DFT results

Formula; System; Theory; Average bond length for the stretching mode [angstrom]
hydroxylated α-Al2O3(0001), with 15.3 bridging OH per nm²; "band of the O-H stretch of OH bonded to two Al (the lower in wavenumber of 2 such; one mode per cell) at the reacting site before the step O-H* + SiH2Cl2 → O-SiH2Cl* + HCl, 1.4 nm² cell"; rev-vdW-DF2; 0.972